We ran r2SCAN+U on Ga2UBr6 (space group P2_1/c, No. 14) and found that its saturation magnetic polarisation Js is 0.074 T.
When Tl3PuF7 (space group Cm, No. 8) is calculated with r2SCAN+U, the saturation magnetic polarisation Js is 0.21 T.
When MoFe2GaN (space group P4/mmm, No. 123) is calculated with r2SCAN, the saturation magnetic polarisation Js is 0.80 T and the spin polarization ratio at the Fermi level is -90 %.
When VCo9Al2 (space group P4/mmm, No. 123) is calculated with r2SCAN, the saturation magnetic polarisation Js is 0.96 T and the spin polarization ratio at the Fermi level is -40 %.
When K2UI5 (space group Pnma) is calculated with r2SCAN+U, the saturation magnetic polarisation Js is 0.11 T.
When L10 FeAu is calculated with r2SCAN, the saturation magnetic polarisation Js is 1.21 T and the spin polarization ratio at the Fermi level is -51 %.
When C8H10FeN4O6S2 (space group P-1) is calculated with r2SCAN+rVV10, the saturation magnetic polarisation Js is 0.15 T.
We ran r2SCAN on TiNbMnCo (space group F-43m, No. 216) and found that its saturation magnetic polarisation Js is 0.24 T and its spin polarization ratio at the Fermi level is 64 %.
When Na4Mn3NbS8 (space group R-3m, No. 166) is calculated with r2SCAN, the saturation magnetic polarisation Js is 0.53 T and the spin polarization ratio at the Fermi level is 100 %.
We ran r2SCAN on Fe7C3 (space group P63mc) and found that its saturation magnetic polarisation Js is 1.90 T and its spin polarization ratio at the Fermi level is -51 %.
When Mn8O13F3 (space group P1) is calculated with r2SCAN+U, the saturation magnetic polarisation Js is 1.33 T and the spin polarization ratio at the Fermi level is 100 %.
We ran r2SCAN+rVV10 on UOICl (space group R3m, No. 160) and found that its saturation magnetic polarisation Js is 0.24 T.